Simulation summary

Calculations on platinum interfacial diffusion at the coincidence-lattice interface of Rh(111) against Al-terminated Al2O3(0001) in its α phase (matched at 3:1 surface cells, rotated by 30°, Al2O3 strained by -2.2% and -2.2%) with DFT (r2SCAN) (remark: this method missed its lab check; an idealized interface; the cell's two interfaces act on each other across the thin layer) yield an energy barrier for migration along [-101] of the pair formed by Pt on a Rh site and a Rh vacancy of 1.67 eV and an energy barrier for migration along [1-21] of the pair formed by Pt on a Rh site and a Rh vacancy of 1.67 eV.